{"formula": "amorphous InGaZnO4", "case": "Zn atom (bonded to 4 O; 2.56 Å from the defect) at interstitial H (charge +1; as a hydroxyl; nearest metals Zn at 2.3 Å, Zn at 2.6 Å, Zn at 2.6 Å, Zn at 2.7 Å and Ga at 2.8 Å)", "xc": "r2SCAN", "remark": "such values missed their lab check; a learned potential made the glass", "⁶⁷Zn quadrupole coupling C_Q (eQV_zz/h) [MHz]": 26.9, "quadrupole asymmetry parameter η": 0.19}